According to DFT-PBEsol, KLaCrO4 in Cmcm (ordered, space group Amm2, 78% unlike pairs) (remark: doubtful: it includes the strain energy of another functional's geometry) has an energy relative to the I4mm order of -2.835 meV/atom.

At the LAK level, MoWO5 in Cmmm (remark: doubtful: it includes the strain energy of another functional's geometry) shows an energy relative to the I4mm order of -5.353 meV/atom.

According to vdW-DF-C09, RuWO5 in P4/mmm (remark: doubtful: it includes the strain energy of another functional's geometry) has an energy relative to the I4mm order of 1.073 meV/atom.

According to PET-OMAD-S (machine-learned potential), YSc2In2N5 in I4/mmm has an energy relative to the I4mm order of -9.972 meV/atom.

According to DFT-PBE, HfTiNbN3 in Cmcm (remark: doubtful: it includes the strain energy of another functional's geometry) has an energy relative to the I4mm order of 6.260 meV/atom.

According to r2SCAN0, Sr4BiSb in Cmmm (remark: doubtful: it includes the strain energy of another functional's geometry) has an energy relative to the I4mm order of 0.248 meV/atom.

At the PBEsol+U level, Pb2ZrTiO6 in P4mm (ordered, space group P4mm, 67% unlike pairs) (remark: doubtful: it includes the strain energy of another functional's geometry) shows an energy relative to the I4mm order of -13.28 meV/atom.

At the DFT-r2SCAN level, SrYCoO4 in Cmmm (ordered, space group Amm2, 67% unlike pairs) (remark: doubtful: it includes the strain energy of another functional's geometry) shows an energy relative to the I4mm order of 47.73 meV/atom.

According to PET-OMAD-S (machine-learned potential), In4SbBi3 in P4mm has an energy relative to the I4mm order of -0.246 meV/atom.

At the DFT-r2SCAN level, HfTiCu2Ge2 in Cmcm (remark: doubtful: it includes the strain energy of another functional's geometry) shows an energy relative to the I4mm order of 1.168 meV/atom.

According to PBEsol+D3(BJ), Ca4PSbO in Amm2 (Amm2 order with 67% unlike pairs) (remark: doubtful: it includes the strain energy of another functional's geometry) has an energy relative to the I4mm order of 5.351 meV/atom.

According to DFT-PBEsol, BaSrTi2O6 in P4/mmm (ordered, space group P4/mmm, 67% unlike pairs) (remark: doubtful: the cells may differ in a second way, such as a distortion that only some of them made, so their differences needn't come from the stated change) has an energy relative to the I4mm order of -1.961 meV/atom.